Calculated properties

crystal & functional & remark & log10 of the forward rate constant in s⁻¹ at 200 °C & log10 of the forward rate constant in s⁻¹ at 300 °C & log10 of the forward rate constant in s⁻¹ at 400 °C & log10 of the reverse rate coefficient in s⁻¹ per surface site at 300 °C, for unit coverages of the reacting species \\
\hline
surface reaction OC(O)CFO_ads → CFC(O)O_ads + O_ads on single-crystal Ir(100) & harmonic transition-state theory on rev-vdW-DF2 & this method missed its lab check on barriers & 3.9 & 5.3 & 6.3 & 2.2 \\